Simulation summary

Q: What does r2SCAN+rVV10 give for the reaction As(CH3)3(g) → As(CH3)2* + CH3* (dissociative adsorption; As(CH3)2 goes to the As atom and CH3 to the Ga atom) at two bonded surface atoms (bare Ga and bare As) on clean GaAs (110) (1.35 nm² cell) (remark: this method missed its lab check on barriers; a higher saddle may lie on the way; a lower path may exist)?
A: The activation barrier relative to the adsorbed state is 2.57 eV, the transition-state energy relative to the separated reactants is 1.38 eV and the backward reaction barrier is 2.42 eV.

Q: What does r2SCAN+rVV10 give for the reaction Si-Si + HCl → Si-Cl + H-Si of one molecule with one Si-Si bond in hydrogenated amorphous silicon (a-Si:H) containing 10% hydrogen (H12Si108 supercell) (mean over 2 typical bonds) (remark: barely checked against measurements; a learned potential made the glass; probably about 0.2 eV too low, to judge by coupled cluster on molecules; many such bonds gave no path; the molecule may have easier ways to react; at some sites the attacked bond doesn't fully break)?
A: The transition-state energy above the molecule's lowest state beside the bond is 0.19 eV.

Q: What does r2SCAN+rVV10 give for the etch step (*Ge)(*Si)(*SiF)GeF + HF(g) → (*Ge)(*Si)GeF2 + *SiHF (HF breaking the Ge-Si dimer bond) on Si0.5Ge0.5(100)-(2×1):F (one F per dimer atom) (at the Ge that starts bonded to F at 1.75, Si at 2.40, Si at 2.47 and Ge at 2.44 Å, whose 2.47 Å bond breaks, 1.22 nm² cell) (remark: this method missed its lab check on barriers; one random arrangement of the alloy)?
A: The activation barrier relative to the adsorbed reactants is 1.69 eV, the transition-state energy relative to the separated reactants is 1.09 eV and the ΔE‡_rev is 1.98 eV.

Q: What does RPBE//r2SCAN+rVV10 give for the etch step CF4(g) → CF3 (on 2 Ti) + F (on 1 Ti) (CF4 breaking its C-F bond) on pristine TiN(100) surface (1.16 nm² cell) (remark: not checked against measurements)?
A: The activation barrier relative to the adsorbed state is 0.94 eV, the transition-state energy relative to the separated reactants is 1.16 eV, the backward reaction barrier is 2.78 eV and the effective barrier, defined as the largest rise from any state to a later state is 1.16 eV.